Simulation summary

crystal	symmetry	case	method	result
Ca₃Zn₄	Immm, No. 71	-	PBEsol	electronic density of states near the Fermi level (within about 0.2 eV) 0.746 states/eV per atom
Ir₃Mn	P6̄m2, No. 187	-	r2SCAN	electronic density of states near the Fermi level (within about 0.2 eV) 0.835 states/eV per atom; mean Fermi speed 4.971 10⁵ m/s
Hg₂ORb₄(110) surface	C2/m, No. 12	4.1 Å thick layer	r2SCAN	electronic density of states near the Fermi level (within about 0.2 eV) 0.661 states/eV per atom
LaRhGa	P4/nmm	(100) surface, 6.4 Å film	HSE06	electronic density of states near the Fermi level (within about 0.2 eV) 0.526 states/eV per atom